Simulation summary

Calculations on Mn substituting for Cu at the coincidence interface of Al-terminated θ-CuAl2(001) with N-terminated WC-type TaN(0001) (one solute atom per 1.08 nm², matched at 3:15 surface cells, rotated by 15°, TaN strained by 0.1% and -3.7%) with RPBE (remark: not checked against measurements; an idealized interface, with no sites tried inside the TaN) yield a lowest segregation energy, referenced to a substitutional site in bulk CuAl$_2$ (negative values favour segregation) of -0.26 eV.